1. Bi2CaS4 (space group R-3m): HSE06+D3(BJ) mean atomic volume 24.1 Å^3/atom
2. SrCa3Pt2Pd (space group R3m), R3m order with 25% unlike pairs: r2SCAN meta-GGA DOS within ~0.4 eV of E_F 0.314 states/eV per atom, energy relative to the R3m ordering with 50% unlike pairs 5.797 meV/atom
3. Sc2YGe4 (space group Immm): PET-OMAD-S (machine-learned potential) formation energy from the elements -0.78 eV atom⁻¹
4. beta-Lu2Si2O7: DFT (PBEsol) hole eff. mass (directional harmonic avg.) 2.732 m_e
5. ordered Cd0.25Hg0.5Zn0.25Te (space group I-4), +0.8% (001) biaxial strain: r2SCAN meta-GGA mean atomic volume 33.7 Å^3/atom
6. Nb3VSe8 (space group P-6m2): DFT (PBEsol) (remark: doubtful: it includes the strain energy of another functional's geometry) formation energy from the elements -0.83 eV atom⁻¹
7. SnHgAg2STe3 (space group Cm), -0.8% (010) biaxial strain: r2SCAN meta-GGA energy relative to the unstrained structure 0.811 meV/atom, mean in-plane stress σ_∥ (positive = tensile) -0.500 GPa
8. Sn2SrSb2 (space group R-3m): HSE06 hybrid DFT theoretical band gap E_g 0.00 eV
9. CePtPO (space group P4/nmm): SevenNet-0 (machine-learned potential) formation energy from the elements -1.90 eV atom⁻¹
10. AlPd6Mg (space group P4/mmm): vdW-DF2 mean atomic volume 16.6 Å^3/atom
11. Co8Fe2WTa (space group P-4m2): MACE-MPA-0 (machine-learned potential) mean atomic volume 12.0 Å^3/atom
12. Cu4Pt5Co (space group P4/mmm): HSE06 hybrid DFT formation energy from the elements -0.26 eV atom⁻¹
13. Ga5In2As6Sb (space group R3m): PET-OMat-S (machine-learned potential) formation energy from the elements -0.25 eV atom⁻¹
14. Ir2In5 (space group C2/c): DFT (PBEsol) elastic-constant Debye temperature T_D 202.0 K
15. LaSiO (space group R-3m): DFT-LDA theoretical band gap E_g 0.48 eV
16. Sn3Y (space group Pm-3m), fixed USn3 cell: HSE06 hybrid DFT theoretical band gap E_g 0.00 eV